Simulation summary

Task: estimate the r2SCAN result for ruthenium monosilicide in Pm-3m, #221 ([111] compression with full transverse and shear relaxation).
Answer: true compressive stress (at 0.8% compressive strain) 1.66 GPa, true compressive stress (at 2% compressive strain) 4.65 GPa, true compressive stress (at 4% compressive strain) 11.9 GPa, true compressive stress (at 6% compressive strain) 22.3 GPa, true compressive stress (at 8% compressive strain) 36.3 GPa and true compressive stress (at 10% compressive strain) 54.0 GPa